[RPBE//r2SCAN+rVV10] Si(100)-(2×1), with one H on each dimer atom, etch step (*Si)2(*SiH)SiCl + HF(g) → (*Si)2SiClF + *SiH2 (HF breaking the Si-Si dimer bond), 1.18 nm² cell (remark: r2SCAN+rVV10 missed its lab check on barriers): ΔE‡ relative to the adsorbed reactants = 1.74 eV, transition-state energy relative to the separated reactants = 1.73 eV, reverse barrier = 2.36 eV
[DD-PBE0 on HSE06 geometries] wurtzite aluminum nitride (P63mc), H_{i}–Va_{N}, charge +1, spin 1/2, about C1 symmetry, nucleus: Al with 3 N at 1.85 to 1.89 Å, 3.17 Å from the atom with the most spin (remark: this charge is never the stable one): aluminum-27 nuclear quadrupole coupling eQV_zz/h = 15.6 MHz, Voronoi atomic spin population ρ = 0.219 electrons
[HSE] hafnon (hafnium orthosilicate), B_{Si} center, charge +1, spin 1, about C2v symmetry, nucleus: O with 1 B at 1.55 Å and 2 Hf at 2.32 to 2.46 Å, with the most spin, mean of 2 alike (remark: a lower, rearranged state exists): p contribution to the site's PAW-sphere spin magnetisation = 0.681 electrons
[CCSD(T)//ωB97X-D3(BJ)] the gas-phase dissociation GaCl3(NH3) → GaCl3 + NH3 (remark: not checked against measurements): ΔE_diss(0 K) = 1.32 eV
[HSE06 on r2SCAN geometries] amorphous In-Ga-Zn oxide (In:Ga:Zn = 3:1:2), O atom (bonded to 1 In and 2 Zn; to 1 In and 4 Zn without the defect; 2.96 Å from the defect) at an O vacancy (charge +2; the missing O was bonded to 2 In, 1 Ga and 1 Zn; nearest metals In at 2.1 Å, In at 2.3 Å, Ga at 2.4 Å, Zn at 2.9 Å and Ga at 3.3 Å) (remark: such values missed their lab check; a learned potential made the glass; includes a lasting rearrangement of the glass): ¹⁷O NMR quadrupolar coupling parameter C_Q = 3.01 MHz
[r2SCAN-D4//ωB97X-D3(BJ)] gas-phase reaction MoF6 + Si(OH)(NH2)3 → Mo(OSi(NH2)3)F5 + HF, second reactant: a molecular model of a silanol on nitride; surface modeled: silicon nitride (remark: not checked against measurements): enthalpy of reaction at 298 K = -33.0 kJ mol⁻¹
[r2SCAN+rVV10] clean Ru(0001) surface, tetrakis(tert-butoxo)hafnium adsorbed on a full inhibitor layer of (dimethylamino)trimethylsilane (bound by SiMe3(NMe2) → SiC5H14N* + ½ H2; 1.9 per nm²), less one molecule per cell,, simulation cell cross-section 1.57 nm² (remark: the inhibitors move aside, over an unknown barrier): minimum H(molecule)–Ru(surface) distance = 2.22 Å, precursor Hf height relative to the top of the undisturbed layer (highest heavy atom) = 1.7 Å, net Bader charge of the adsorbed molecule = -0.10 e
[ωB97M-V//ωB97X-D3(BJ)] gas-phase reaction Si(CH3)3(N(CH3)2) + B(OH)(OSiH3)2 → Si(CH3)3(OB(OSiH3)2) + HN(CH3)2, second reactant: a molecular model of boron's hydroxyl; surface modeled: silica (remark: not checked against measurements; part of the path wasn't followed, so the barrier may be higher): ΔH‡ (298 K, singlet path, vs. separated reactants) = 36.3 kJ mol⁻¹
[HSE06-D3//r2SCAN+rVV10] H2O on fluorinated α-Al2O3(0001), bridging F density 15.3 × 10¹⁴ cm⁻², undissociated, 0.73 molecules/nm² (remark: not checked against measurements): adsorption energy, negative when adsorption is favourable = -0.13 eV
[r2SCAN on HSE06 geometries] 4H-silicon carbide, F_{i}–B_{C}, 4H polytype, charge +1, spin 1/2, on the quasi-cubic site of C, about Cs symmetry, nucleus: Si with 1 F at 1.68 Å and 3 C at 1.82 to 1.84 Å, 2.96 Å from the atom with the most spin: Voronoi atomic spin population ρ = 0.004 electrons
[r2SCAN (VASP)] aluminum antimonide (F-43m), substitutional N on the Sb site at the (111) intrinsic stacking fault, charge state 0: ΔV_rel at a site remote from the fault plane = -57.3 Å3
[PBEsol on HSE06 geometries] rutile (titania), Cu_{Ti} center, charge 0, spin 3/2, about C1 symmetry, nucleus: Ti with 6 O at 1.88 to 2.10 Å, 3.49 Å from the atom with the most spin (remark: not checked against measurements; a lower, rearranged state exists): quadrupole coupling constant eQV_zz/h for titanium-47 = -15.0 MHz